First-principles data

r2SCAN run on NaCuZrSe3 (Pnma) finished: elongation of the equilibrium morphology = 1.17, flatness of the equilibrium crystal habit = 1.63, fraction of the Wulff shape covered by the predominant {hkl} family = 32 %, ⟨γ⟩_Wulff = 0.393 J/m^2, formation energy of a 5-nanometer particle = -1.177 eV per atom, Wadell sphericity of the Wulff polyhedron = 0.89